Calculated properties

formula; space group; case; functional; calculated band gap [eV]
2H-VTe2; P63/mmc; -; HSEsol; 0.00
Zr8AgAuIn2; C2/m; +3% equibiaxial strain in (001), other strain components zero; HISS+SOC; 0.00
LaYO2; R-3m; at 1.5 GPa; r2SCAN; 0.00
Hf3InN; Pm-3m; keeping the Ti3InN lattice; rVV10; 0.00